Computed values

Compound, Symmetry, Case, Theory, Remark, Result
tetragonal Zr₃Ti₃In₂C₂, "P4̄m2, no. 115", -, SevenNet-l3i5 (machine-learned potential), -, shear modulus (Hill average) 56.75 GPa; Young's modulus (Hill average) 149.9 GPa; elastic constant C11 254.7 GPa; elastic constant C12 76.47 GPa; elastic constant C13 80.15 GPa; elastic constant C33 272.1 GPa
trigonal In₃Ga₃As₄Sb₂, "P3m1, no. 156", -, PET-OMat-S (machine-learned potential), -, shear modulus (Hill average) 24.61 GPa; Young's modulus (Hill average) 62.79 GPa; elastic constant C11 80.66 GPa; elastic constant C12 30.02 GPa; elastic constant C13 26.17 GPa; elastic constant C33 94.36 GPa
tetragonal ordered GeSe₀.₅Te₀.₅, "P4/mmm, no. 123", -, MACE-MPA-0 (machine-learned potential), -, shear modulus (Hill average) 32.12 GPa; Young's modulus (Hill average) 80.86 GPa; elastic constant C11 98.26 GPa; elastic constant C12 60.71 GPa; elastic constant C13 9.41 GPa; elastic constant C33 147.3 GPa
tetragonal LiCuF₂, "P4/mmm, no. 123", -, SevenNet-0 (machine-learned potential), doubtful: it relaxed to a cell whose proportions differ from the given one's by over 8%, shear modulus (Hill average) 14.43 GPa; Young's modulus (Hill average) 40.61 GPa; elastic constant C11 90.59 GPa; elastic constant C12 72.22 GPa; elastic constant C13 59.78 GPa; elastic constant C33 94.84 GPa
orthorhombic TiMoN₂, "Pmm2, no. 25", -, SevenNet-0 (machine-learned potential), -, shear modulus (Hill average) 119.8 GPa; Young's modulus (Hill average) 325.1 GPa; Poisson's ratio (Hill average) 0.356; longitudinal speed of sound in a polycrystal 8.677 km/s; transverse speed of sound in a polycrystal 4.099 km/s; elastic Debye temperature 637.4 K
cubic Ge₅C₃, "P4̄3m, no. 215", -, PET-MAD-S 1.6 (machine-learned potential), -, shear modulus (Hill average) 94.89 GPa; Young's modulus (Hill average) 228.5 GPa; elastic constant C11 220.6 GPa; elastic constant C12 82.56 GPa; elastic constant C44 117.5 GPa; Poisson's ratio (Hill average) 0.204
trigonal MgZn₂S₃, "P3m1, no. 156", -, PBE, -, shear modulus (Hill average) 26.93 GPa; Young's modulus (Hill average) 70.82 GPa; elastic constant C11 107.6 GPa; elastic constant C12 44.70 GPa; elastic constant C13 37.74 GPa
zinc-blende MgSe, -, -, LDA, -, shear modulus (Hill average) 15.57 GPa; Young's modulus (Hill average) 42.40 GPa; elastic constant C11 62.54 GPa; elastic constant C12 45.43 GPa; elastic constant C44 23.22 GPa
ThOs2Ge2, I4/mmm, -, SevenNet-0 (machine-learned potential), -, shear modulus (Hill average) 23.64 GPa; Young's modulus (Hill average) 67.29 GPa; elastic constant C11 185.7 GPa; elastic constant C12 116.3 GPa; elastic constant C13 128.9 GPa; elastic constant C33 195.4 GPa
Li2SbNbO6, R-3, -, PET-OMAD-S (machine-learned potential), -, shear modulus (Hill average) 85.58 GPa; Young's modulus (Hill average) 213.4 GPa; elastic constant C11 252.2 GPa; elastic constant C12 50.50 GPa; elastic constant C13 104.1 GPa; elastic constant C33 247.8 GPa
hexagonal Na₃Sb, "P6₃/mmc, no. 194", with the lattice vectors of Na₃As, PET-OMAD-S (machine-learned potential), -, shear modulus (Hill average) 18.02 GPa; Young's modulus (Hill average) 46.10 GPa; elastic constant C11 69.48 GPa; elastic constant C12 27.65 GPa; elastic constant C13 11.57 GPa; elastic constant C33 73.26 GPa
monoclinic YInB₂N₄, "Cm, no. 8", -, PBE, -, shear modulus (Hill average) 32.50 GPa; Young's modulus (Hill average) 86.36 GPa; Poisson's ratio (Hill average) 0.328; longitudinal speed of sound in a polycrystal 5.289 km/s; transverse speed of sound in a polycrystal 2.674 km/s